Calculated properties

orthorhombic GaSc3B4 (Pmmm) / r2SCAN / enthalpy of formation -0.8 eV atom⁻¹